monoclinic Hf3S4SeTe in Cm by r²SCAN+D3(BJ)-ATM → volume 25 Å³/atom
monoclinic C2Hf3N in C2/m by SevenNet-l3i5 (machine-learned potential) → volume 12 Å³/atom
RuNi4Al5 in C2/m by r²SCAN+rVV10 → volume 12 Å³/atom
orthorhombic barium magnesium oxide BaMgO2 in Pnma by DFT (PBEsol) → volume 15 Å³/atom
orthorhombic manganese iron boride MnFeB2 in Amm2 by DFT (r2SCAN) → volume 8 Å³/atom
orthorhombic VCr intermetallic in Cmmm by mBEEF → volume 12 Å³/atom
orthorhombic Al2Co3Hf3InIr3 in Imm2 by DFT (PBEsol) → volume 15 Å³/atom
monoclinic lithium aluminum gallium oxide Li3AlGa2O6 in Cm by DFT (PBEsol) → volume 11 Å³/atom
tetragonal Zr4ZnGa intermetallic in P4/mcc by DFT (PBEsol) → volume 20 Å³/atom
Mg2CdHgSe4 in P3m1 by DFT (PBEsol) → volume 27 Å³/atom
ScCoPdAl in F-43m by SevenNet-l3i5 (machine-learned potential) → volume 15 Å³/atom
triclinic Cl2GaI2Y in P-1 by DFT (LDA) → volume 32 Å³/atom